Simulation summary

PBEsol on rescaled r2SCAN geometries gives interstitial He in TiSi2 [Cmcm] (under 1 bar of He, if no compound forms) (remark: not checked against measurements) a log10 of the helium solubility (atoms per host atom) at 100 °C of -59.7, a log10 of the helium solubility (atoms per host atom) at 400 °C of -36.3 and a log10 of the helium solubility (atoms per host atom) at 800 °C of -25.4.